compound & space group & method & result \\
\hline
rhombohedral intermetallic Y2Ir3Zn & R-3m, no. 166 & DFT-r2SCAN & 4d-projected local density of states at the Fermi level per eV per yttrium atom 0.42; 5d-projected local density of states at the Fermi level per eV per iridium atom 0.71; 3d-projected local density of states at the Fermi level per eV per zinc atom 0.034 \\
cubic calcium iron arsenide CaFe4As12 & Im-3, no. 204 & DFT-r2SCAN & 3d-projected local density of states at the Fermi level per eV per calcium atom 0.15; 3d-projected local density of states at the Fermi level per eV per iron atom 0.81; 4s-projected local density of states at the Fermi level per eV per arsenic atom 0.016; 4p-projected local density of states at the Fermi level per eV per arsenic atom 0.16 \\
Sr5AuIn4 & P4/mmm & DFT-r2SCAN & 4d-projected local density of states at the Fermi level per eV per strontium atom 0.47; 5d-projected local density of states at the Fermi level per eV per gold atom 0.040; 5s-projected local density of states at the Fermi level per eV per indium atom 0.043; 5p-projected local density of states at the Fermi level per eV per indium atom 0.61 \\
Sc5As2Se2 & Cmce & DFT-r2SCAN & 3d-projected local density of states at the Fermi level per eV per scandium atom 0.92; 4s-projected local density of states at the Fermi level per eV per arsenic atom 0.008; 4p-projected local density of states at the Fermi level per eV per arsenic atom 0.070; 4p-projected local density of states at the Fermi level per eV per selenium atom 0.037 \\
orthorhombic intermetallic ZrAuZn2 & Cmcm, no. 63 & DFT-r2SCAN & 4d-projected local density of states at the Fermi level per eV per zirconium atom 1.18; 5d-projected local density of states at the Fermi level per eV per gold atom 0.080; 3d-projected local density of states at the Fermi level per eV per zinc atom 0.013 \\
trigonal intermetallic Zr3Mn8Zn & P3m1, no. 156 & DFT-r2SCAN & 4d-projected local density of states at the Fermi level per eV per zirconium atom 0.81; 3d-projected local density of states at the Fermi level per eV per manganese atom 0.56; 3d-projected local density of states at the Fermi level per eV per zinc atom 0.018 \\
orthorhombic intermetallic La3Pd3Cu2 & Cmcm, no. 63 & DFT-r2SCAN & 5d-projected local density of states at the Fermi level per eV per lanthanum atom 0.87; 4f-projected local density of states at the Fermi level per eV per lanthanum atom 0.066; 4d-projected local density of states at the Fermi level per eV per palladium atom 0.13; 3d-projected local density of states at the Fermi level per eV per copper atom 0.079 \\
TaWFe4 & F-43m & DFT-r2SCAN & 5d-projected local density of states at the Fermi level per eV per tantalum atom 0.47; 5d-projected local density of states at the Fermi level per eV per tungsten atom 0.52; 3d-projected local density of states at the Fermi level per eV per iron atom 0.44 \\
Sc4ZrRu5 & P4/mmm & DFT-r2SCAN & 3d-projected local density of states at the Fermi level per eV per scandium atom 0.38; 4d-projected local density of states at the Fermi level per eV per zirconium atom 0.33; 4d-projected local density of states at the Fermi level per eV per ruthenium atom 0.51 \\
rhombohedral intermetallic Sc4Rh2CuZn & R-3m, no. 166 & DFT-r2SCAN & 3d-projected local density of states at the Fermi level per eV per scandium atom 0.63; 4d-projected local density of states at the Fermi level per eV per rhodium atom 0.30; 3d-projected local density of states at the Fermi level per eV per copper atom 0.15; 3d-projected local density of states at the Fermi level per eV per zinc atom 0.013 \\
cubic intermetallic MgHfIrZn & F-43m, no. 216 & DFT-r2SCAN & 5d-projected local density of states at the Fermi level per eV per hafnium atom 1.09; 5d-projected local density of states at the Fermi level per eV per iridium atom 0.39; 3d-projected local density of states at the Fermi level per eV per zinc atom 0.023 \\
orthorhombic nickel tin boride Ni12SnB5 & Immm, no. 71 & DFT-r2SCAN & 3d-projected local density of states at the Fermi level per eV per nickel atom 0.58; 5s-projected local density of states at the Fermi level per eV per tin atom 0.033; 5p-projected local density of states at the Fermi level per eV per tin atom 0.47; 2p-projected local density of states at the Fermi level per eV per boron atom 0.24 \\
monoclinic niobium palladium sulfide Nb2PdS6 & C2/m, no. 12 & r2SCAN+rVV10 & 4d-projected local density of states at the Fermi level per eV per palladium atom 0.063; 4d-projected local density of states at the Fermi level per eV per niobium atom 0.33; 3p-projected local density of states at the Fermi level per eV per sulfur atom 0.078 \\
orthorhombic intermetallic FeCo2 & Cmcm, no. 63 & DFT-r2SCAN & 3d-projected local density of states at the Fermi level per eV per iron atom 0.42; 3d-projected local density of states at the Fermi level per eV per cobalt atom 0.67 \\
IrB & P63/mmc & DFT-r2SCAN & 5d-projected local density of states at the Fermi level per eV per iridium atom 0.20; 2p-projected local density of states at the Fermi level per eV per boron atom 0.046 \\
orthorhombic intermetallic IrInGa2 & Cmcm, no. 63 & DFT-r2SCAN & 5d-projected local density of states at the Fermi level per eV per iridium atom 0.31; 5s-projected local density of states at the Fermi level per eV per indium atom 0.067; 5p-projected local density of states at the Fermi level per eV per indium atom 0.13; 4s-projected local density of states at the Fermi level per eV per gallium atom 0.032; 4p-projected local density of states at the Fermi level per eV per gallium atom 0.27 \\